a 4-layer stack of MoS2 in AbA BaB AcA CaC stacking, sites lettered from the bottom, anions in capitals; rev-vdW-DF2 with spin-orbit coupling (remark: not checked against measurements); projected weight of the lowest-energy conduction band state on layer 1 from the bottom: 20 %; projected weight of the lowest-energy conduction band state on layer 2 from the bottom: 46 %; projected weight of the lowest-energy conduction band state on layer 3 from the bottom: 26 %; projected weight of the lowest-energy conduction band state on layer 4 from the bottom: 8 %
a 4-layer stack of InSe in AbbA BaaB AbbA BaaB stacking, sites lettered from the bottom, anions in capitals; rev-vdW-DF2 with spin-orbit coupling (remark: not checked against measurements); projected weight of the lowest-energy conduction band state on layer 1 from the bottom: 23 %; projected weight of the lowest-energy conduction band state on layer 2 from the bottom: 27 %; projected weight of the lowest-energy conduction band state on layer 3 from the bottom: 27 %; projected weight of the lowest-energy conduction band state on layer 4 from the bottom: 23 %
a 4-layer stack of WSe2 in AbA BaB AbA BaB stacking, sites lettered from the bottom, anions in capitals; r2SCAN+rVV10 (remark: not checked against measurements); projected weight of the lowest-energy conduction band state on layer 1 from the bottom: 14 %; projected weight of the lowest-energy conduction band state on layer 2 from the bottom: 36 %; projected weight of the lowest-energy conduction band state on layer 3 from the bottom: 36 %; projected weight of the lowest-energy conduction band state on layer 4 from the bottom: 14 %